DFT results

crystal, symmetry, case, functional, remark, result
Zr2CuAs2, P63/mmc, -, PBEsol, -, density of states within about 0.4 eV of the Fermi level 0.506 states/eV per atom
ZrMnCoSn, F4̄3m, -, r2SCAN+rVV10, "doubtful: the cells may be in different spin or electronic states, so their differences needn't come from the stated change", formation energy -0.14 eV/atom
InSnBi, P3m1, -, r2SCAN, -, formation energy 0.17 eV/atom
TaRhCuPt₃, R3m, -, OFR2, -, theoretical band gap 0.00 eV
HgCdSSe, R3m, -, r2SCAN, -, volume 27.5 Å³/atom
Ni₂SnTe₂, -, "freestanding sheet, bilayer, one layer rotated by 180°, Te directly above Sn", rev-vdW-DF2, -, work function 5.08 eV
CaTlSCl, -, "freestanding sheet, 2L, parallel, top-layer Tl over bottom-layer Cl", LDA, doubtful, electron affinity 6.19 eV
Nb₄Mn₃Fe, Pmmm, -, r2SCAN, doubtful: it includes the strain energy of another functional's geometry, formation energy 0.04 eV/atom
PtGeTe, P2₁3, -, r2SCAN, doubtful: two programs disagree under PBEsol, electron effective mass 0.86 m_e
Mg₄Y₆AlZn, P2/m, 1/1 superlattice, MS1, -, density of states within about 0.4 eV of the Fermi level 0.836 states/eV per atom
SrAgBi, P6₃mc, -, PBEsol, -, formation energy -0.63 eV/atom
LuNbCo₄, F4̄3m, -, PBEsol+DMFT, -, largest lasting moment of a d shell in the paramagnet 0.235 μB; largest instantaneous moment of a d shell 1.774 μB; mass enhancement of the quasiparticles 1.436